DFT results

Formula; Case; Functional; Remark; EB(Hf 4f7/2) − EB(substrate Hf 4f7/2) [eV]
bare, unpassivated (001) surface of the monoclinic polymorph of HfO2; "surface Hf atom (bonded to 5 O and H; 0.8 Å below the adsorbate-free surface's top heavy atom; one of 2 alike) beside reacted trisilylamine (split into H8NSi3 (on Hf and O) and H (on Hf)), surface coverage 0.95 nm⁻²"; PBEsol ΔSCF on r2SCAN+rVV10 geometries; "its lab check passed, but had no case like this; the surface is metastable, as it has a lower form; other products may be lower; less sure for a transition metal in a compound"; 0.00